[PET-OMAD-S (machine-learned potential)] Al1 Ge1 Mo6 (Pm-3, cubic): formation energy = -0.23 eV/atom
[DFT (LDA)] H1 O1 Se1 Y1 (P2_1/m, monoclinic): formation energy = -2.20 eV/atom
[DFT-PBEsol] O4 Sn1 Zn2 (Cmmm, orthorhombic): formation energy = -1.57 eV/atom
[MACE-MPA-0 (machine-learned potential)] In1 N1 Nd3 (Pm-3m, cubic): formation energy = -0.89 eV/atom
[MACE-MPA-0 (machine-learned potential)] ordered Cd0.2Mg0.4Zn0.4S0.2Te0.8 (Cm, monoclinic): formation energy = -0.70 eV/atom
[DFT-PBEsol] B1 Ga2 In1 P1 Sb3 (Cm, monoclinic): formation energy = 0.10 eV/atom
[DFT (LDA)] Hg1 S3 Zn2 (P6_3mc, hexagonal): formation energy = -0.69 eV/atom
[DFT-PBEsol] O6 Sc1 Y3 (R-3, rhombohedral): formation energy = -3.66 eV/atom
[DFT (LDA)] Co1 Mn3 (P6_3/mmc, hexagonal) (remark: doubtful: it includes the strain energy of another functional's geometry): formation energy = -0.08 eV/atom
[DFT-PBEsol] B2 Ta3 (P4/mbm, tetragonal): formation energy = -0.72 eV/atom
[PET-MAD-S 1.6 (machine-learned potential)] Al1 Mo1 Ta1 Ti1 (Pmmm, orthorhombic): formation energy = -0.21 eV/atom
[DFT-r2SCAN] ordered Pb2ZnSe2.5Te0.5 (P-3m1, trigonal): formation energy = -0.55 eV/atom